First-principles data

HSE run on La3SnO6 [R-3] finished: calculated direct band gap = 3.45 eV, calculated band gap with SOC = 3.32 eV, theoretical density = 6.02 g/cm³, formation energy with respect to competing phases = 97 meV atom⁻¹
r²SCAN run on AlAuNi2(110) [P4/mmm], no spin finished: surface energy = 1.6 J/m^2
r2SCAN+rVV10 run on Nb3S4 [P63/m], (11-20) surface finished: E_vac − EF = 4.8 eV
r2SCAN+rVV10 run on BiInO2 [Pnma] finished: bulk modulus K = 129 GPa
HSE run on CdBeGe2As4 [I-42m] finished: net magnetization = 0.0 μB/atom
r2SCAN+rVV10 run on Al5O6(BO3) [Cmc21], (011) surface (remark: may be polar) finished: surface energy = 1.8 J/m^2
r2SCAN+rVV10 run on InZnAgTe3(010) [Cm] finished: EA (semi-local DFT) = 4.21 eV, ionisation energy I at the semilocal level = 4.89 eV
GGA-PBEsol run on Zn2Ag9Sr(101) [I41/amd] finished: surface energy = 1.0 J/m^2